Simulation summary

Crystal	Space group	System	Method	Result
Zn2CdMgTe4	I-42m	-	DD-RSH-CAM with spin-orbit coupling	calculated minimum direct energy gap less the fundamental gap with the dielectric-dependent range-separated hybrid DD-RSH-CAM 0.00 eV
SnAlPd4Mn2	R-3m	-	DFT (r2SCAN)	width of the spectral range with hyperbolic behavior 0.00 eV; chroma √(a*² + b*²) 13; L* colour parameter 73; a* (CIE 1976 L*a*b*) 8; b* component in CIE L*a*b* color space 11; lowest plasma energy Ep over electric-field directions 5.51 eV
VBiSr2O6(010) surface	Cmc21	-	DFT (r2SCAN)	surface energy 0.58 J m-2
Ga3SmSrO7	Cmm2	-	DFT (r2SCAN)	shear modulus G 47 GPa; Young modulus 124 GPa
HgCu2GeSeS3	Cm	-	hybrid DFT (HSE06)	net spin moment 0.00 μB/atom
SnTi3N2	P63/mmc	-	DFT (r2SCAN)	heat of formation -1.41 eV atom⁻¹
W2N (ditungsten nitride)	P63/mmc	-	rev-vdW-DF2	atomic volume 12.2 Å^3/atom
Bi2SrTe4	R-3m	-	r2SCAN+rVV10	maximum directional lattice thermal conductivity at 300 K from the Boltzmann transport equation with r2SCAN 2.36 W/m-K
IrKSe2	P-3m1	-	Boltzmann equation in r2SCAN	coherence fraction κC/(κP + κC) at 300 K from r2SCAN BTE calculations 0.57 %; lattice thermal conductivity anisotropy ratio κ_max/κ_min at 300 K (BTE, r2SCAN) 5.40; lattice thermal conductivity along the least conductive direction at 300 K (BTE, r2SCAN) 2.27 W/m-K; average phonon linewidth-to-frequency ratio at 300 K from the Boltzmann transport equation with r2SCAN 0.77 %; κl,avg at T = 300 K (r²SCAN) 8.93 W/m-K
InCuSeS	I212121	temperature: 300	DFT (r2SCAN)	maximum directional lattice thermal conductivity at 300 K from the Boltzmann transport equation with r2SCAN 6.47 W/m-K; isotropic average of the lattice thermal conductivity tensor at 300 K without isotopic disorder (phonon Boltzmann equation, r2SCAN meta-GGA) 6.36 W/m-K; four-phonon scattering rate of heat-carrying phonons normalized to their total rate at 300 K (Boltzmann equation, r2SCAN functional) 17.2 %; r2SCAN BTE mean free path Λ50 at 50% thermal conductivity accumulation at 300 K 192.4 nm; lattice thermal conductivity κa at 300 K from r2SCAN BTE calculations 6.47 W/m-K; component of the lattice thermal conductivity tensor along b at 300 K (DFT-r2SCAN, BTE) 6.36 W/m-K
Sr5Si2N6	C2/c	-	DFT (r2SCAN)	lattice thermal conductivity κa at 300 K from r2SCAN BTE calculations 1.94 W/m-K; component of the lattice thermal conductivity tensor along b at 300 K (DFT-r2SCAN, BTE) 1.58 W/m-K; κL along c at 300 K (r2SCAN-BTE) 1.51 W/m-K; r2SCAN BTE mean free path Λ50 at 50% thermal conductivity accumulation at 300 K 5.4 nm; isotropic average of the lattice thermal conductivity tensor at 300 K without isotopic disorder (phonon Boltzmann equation, r2SCAN meta-GGA) 1.68 W/m-K; four-phonon scattering rate of heat-carrying phonons normalized to their total rate at 300 K (Boltzmann equation, r2SCAN functional) 15.4 %
MgCu2SiSe3S	Cm	-	strained cells' levels (r2SCAN, without spin-orbit coupling)	electron deformation potential 5.8 eV